Computed values

Crystal	Symmetry	Case	Theory	Work function Φ [eV]
AuCuSn8	C222	(010) surface, 17.4 Å film	GGA-PBEsol	4.1